DFT results

According to GGA-PBEsol, a (001)-oriented surface of AgYSe2 (#19) (slab thickness = 20.4 Å) has a CBM depth below vacuum of 4.75 eV.
According to GGA-PBEsol, Ge on the Al site in AlFeSr2O6 (#123) (1 in every 4 substituted) has a maximum spin magnetic moment on a single atom of 2.454 μ_B.
At the r2SCAN+SOC level, a (11-20)-oriented surface of Al3Cu3Pt4 (#156) (slab thickness = 4.2 Å) shows a calculated band-gap energy of 0.00 eV.
At the PBEsol+SOC level, a (001)-oriented surface of AlNi8 (#139) (slab thickness = 3.5 Å) shows an E_surf of 2.54 J/m^2.
According to HSE06, the (110) surface of Ag8Ga (I4/mmm) (12.1 Å film) (remark: doubtful: it includes the strain energy of another functional's geometry) has an E_surf of 0.90 J/m^2.
According to PET-OMat-S (machine-learned potential), a neutral Nb-on-Co antisite defect (next to 1 Co, 4 Nb and 7 Ru) in Ag2Co2Ru5Nb3 (#6) (24-atom simulation cell, with respect to the elemental phases) has a ΔE_f of 0.85 eV.
At the r²SCAN level, Te on the Se site in TiBa2S3Se (#71) (1 in every 5 substituted) shows a calculated E_LUMO − E_HOMO of 0.000 eV.
At the r²SCAN level, a thin (100)-oriented layer of ZnAu5Sr (≈11 Å thick, Au → Pd substitution at the outermost Au sites) (remark: doubtful) shows an electronic density of states near the Fermi level (within about 0.2 eV) of 0.367 states/eV per atom.
According to HSE06, a 2D form of orthorhombic TlBr (2L) has a calculated min. direct gap of 3.271 eV. Experiment gives bulk TlBr (CsCl structure, Pm-3m) a smallest direct gap of 3.02 eV (4.2 K, X6+ to X6-).
At the GGA-PBEsol level, S on the Te site in NaCl-type InTe (1 in every 16 substituted) shows an electronic density of states near the Fermi level (within about 0.4 eV) of 0.423 states/eV per atom.
According to HSE06, FeSbSe (#14) has a calculated band-gap energy of 1.23 eV.
At the r²SCAN level, a (10-10)-oriented surface of ZnMn2C (#194) (slab thickness = 7.3 Å) shows an E_surf of 2.05 J/m^2.
At the rev-vdW-DF2 level, BiSbS3 (#12) shows a V/N of 24.9 Å³ per atom.
According to LDA, AlFeMn (#129) has an electronic density of states near the Fermi level (within about 0.4 eV) of 1.114 states/eV per atom, a spin polarisation near the Fermi level of 30.26 % and a maximum spin magnetic moment on a single atom of 1.519 μ_B.
At the LDA level, Si on the Ge site (site 1 of 3) in Ni12Pt2Ge7 (#174) (1 in every 14 substituted) (remark: doubtful: it includes the strain energy of another functional's geometry) shows a substitution energy of -0.69 eV.
At the GGA-PBEsol level, Fe on the Si site in PtHfSi (#62) (1 in every 8 substituted) (remark: doubtful: the moment doesn't fit the electron count, so bands are partly filled on this k-mesh) shows a calculated E_LUMO − E_HOMO of 0.000 eV.
At the r2SCAN+rVV10 level, a neutral Al-on-Mo antisite (site 1 of 2) in Mo5RuAl2 (P-4m2) (32-atom cell, from the pure elements) shows a ΔE_f of -0.24 eV.
At the HLE17 level, AgPt8Pd2 (#12) shows an electronic density of states near the Fermi level (within about 0.4 eV) of 1.362 states/eV per atom.
At the r2SCAN+SOC level, the (100) surface of CuSn2 (Pnma) (8.0 Å film) shows a calculated band-gap energy of 0.00 eV.
At the GGA-PBEsol level, a (100)-oriented surface of Al5Ti2 (#12) (slab thickness = 11.3 Å) shows a WF of 3.81 eV.
According to LDA, a (100)-oriented surface of GaZn2Ti3 (#65) (slab thickness = 5.9 Å) has an electronic density of states near the Fermi level (within about 0.2 eV) of 1.311 states/eV per atom.
According to HSE12s, a (100)-oriented surface of InNiCoSb (#4) (slab thickness = 4.9 Å) (remark: doubtful: it includes the strain energy of another functional's geometry) has an E_surf of -0.86 J/m^2.
According to LDA, a (001)-oriented surface of AgBS2 (#4) (slab thickness = 14.2 Å) has a CBM depth below vacuum of 4.49 eV.
At the HSE06 level, Al3Ni2 (#139) shows an electronic density of states near the Fermi level (within about 0.4 eV) of 0.199 states/eV per atom.
According to r²SCAN, Pd8Ti (#139) has an a-axis lattice constant of 8.299 Å and a c lattice constant of 3.892 Å.
According to r²SCAN, CrHf5N6 (#10) has an electronic density of states near the Fermi level (within about 0.4 eV) of 0.332 states/eV per atom, a spin polarisation near the Fermi level of 4.27 % and a maximum spin magnetic moment on a single atom of 2.298 μ_B.
According to HSEsol, a (001)-oriented surface of TiZrMgO5 (#12) (slab thickness = 10.2 Å) has a CBM depth below vacuum of 3.25 eV.
At the PBEsol+SOC level, N on the O site (site 1 of 2) in SrBa2O3 (#70) (1 in every 12 substituted) shows a total magnetization of the cell of 0.999 μ_B and a highest atom-resolved orbital moment m_L in absolute value of 0.029 μ_B.
According to GGA-PBEsol, a neutral Cd monovacancy (site 6 of 6) in ordered Cd0.75Zn0.25S (#6) (32-atom simulation cell, with respect to the elemental phases) has a ΔE_f of 3.86 eV.
At the HSE06 level, a neutral Ca monovacancy in AlLaCa2N (#123) (calculated in a cell of 30 atoms) shows an electronic density of states near the Fermi level (within about 0.4 eV) of 0.589 states/eV per atom.
According to GGA-PBEsol, a (111)-oriented surface of Mn8N (#225) (slab thickness = 16.5 Å) (remark: doubtful) has a ⟨d_NN⟩ of 2.006 Å, a z_max − z_min of the slab's atomic positions of 14.44 Å and a minimum nearest-neighbour distance of 1.853 Å.
According to PET-MAD-S 1.6 (machine-learned potential), a (11-20)-oriented surface of MAX-phase GaTi2C (slab thickness = 6.1 Å) has an E_surf of 2.48 J/m^2.